SevenNet-0 (machine-learned potential) predicts that orthorhombic Sc3AsSeS [No. 44] (remark: without LO-TO splitting) has a highest optical phonon frequency at Γ of 234 cm^-1.
DFT-PBEsol predicts that a sheet of SnInBiTe4 has an a of 4.319 Å, a ⟨d_NN⟩ of 3.016 Å, a z_max − z_min of the atomic positions of 10.83 Å, a minimum first-shell distance around Bi of 3.030 Å and a maximum distance from Bi to its first-shell neighbors of 3.233 Å.
DFT-HSE06 gives rhombohedral HgMgNa2F6 [No. 146] a theoretical min. direct gap of 4.442 eV.
MACE-MPA-0 (machine-learned potential) gives hexagonal YCsS2 [No. 194] a ΔH_f of -1.85 eV/atom.